Simulation summary

We ran r2SCAN ΔSCF on HSE06 geometries on a Si atom (bonded to 1 H at 1.49 Å and 4 O at 1.69 to 1.75 Å; bonded to the added H; 4.3 Å into the amorphous SiO2 from the interface) at interstitial H (charge -1; 5.3 Å into the amorphous SiO2 from the interface) in a stack of SiO2 on Si(001) under 1.5% biaxial tension (remark: atoms' shifts narrowly missed their lab check; one small model of the interface; the frozen core made Si's shifts 12% too large in test molecules) and found that its core-level Si 2p binding-energy shift (relative to the same atom without the defect) is -2.35 eV.